Computed values

tetragonal (P42/nmc) Hf0.5Zr0.5O2 with Al on 6.25% of the cation sites and compensating vacancies on 1.56% of the O sites (stress-free, one quasi-random Hf15Zr15Al2O63 cell) was studied in HSE06 on r2SCAN+rVV10 geometries (remark: not checked against measurements), where its calculated band gap (counting any defect levels) equals 5.75 eV.